Calculated properties

| Formula | Symmetry | Functional | Result |
|---|---|---|---|
| tetragonal AuIr<sub>5</sub>Rh<sub>4</sub> (0 0 1) | P4mm | learned potential, on a structure that it relaxed and DFT didn't | adsorption energy of N by a learned potential, on a structure that it relaxed and DFT didn't -0.11 eV; adsorption energy of O by a learned potential, on a structure that it relaxed and DFT didn't 0.57 eV; adsorption energy of N less that of O by a learned potential, on a structure that it relaxed and DFT didn't -0.68 eV |
| tetragonal IrOsLaP<sub>2</sub> (1 1 2) | P4/nmm | learned potential, on a structure that it relaxed and DFT didn't | adsorption energy of N by a learned potential, on a structure that it relaxed and DFT didn't -1.02 eV; adsorption energy of O by a learned potential, on a structure that it relaxed and DFT didn't -0.50 eV; adsorption energy of N less that of O by a learned potential, on a structure that it relaxed and DFT didn't -0.51 eV |
| tetragonal AuIr<sub>2</sub>Rh<sub>7</sub> (0 0 1) | P4/mmm | learned potential, on a structure that it relaxed and DFT didn't | adsorption energy of N by a learned potential, on a structure that it relaxed and DFT didn't 0.88 eV; adsorption energy of O by a learned potential, on a structure that it relaxed and DFT didn't 1.55 eV; adsorption energy of N less that of O by a learned potential, on a structure that it relaxed and DFT didn't -0.67 eV |
| tetragonal Fe<sub>2</sub>ErSi<sub>2</sub> (1 0 3) | I4/mmm | learned potential, on a structure that it relaxed and DFT didn't | adsorption energy of N by a learned potential, on a structure that it relaxed and DFT didn't -0.99 eV |
| hexagonal MoW<sub>3</sub>C<sub>4</sub> (10-10) | P-6m2 | learned potential, on a structure that it relaxed and DFT didn't | adsorption energy of N by a learned potential, on a structure that it relaxed and DFT didn't -1.30 eV |
| hexagonal In<sub>3</sub>Ag<sub>2</sub>CuY<sub>3</sub> (11-21) | P-62m | learned potential, on a structure that it relaxed and DFT didn't | adsorption energy of N by a learned potential, on a structure that it relaxed and DFT didn't -1.10 eV |
| tetragonal Ir<sub>2</sub>CeB<sub>2</sub> (0 0 1) | I4/mmm | learned potential, on a structure that it relaxed and DFT didn't | adsorption energy of N by a learned potential, on a structure that it relaxed and DFT didn't -2.58 eV; adsorption energy of O by a learned potential, on a structure that it relaxed and DFT didn't -2.82 eV; adsorption energy of N less that of O by a learned potential, on a structure that it relaxed and DFT didn't 0.24 eV |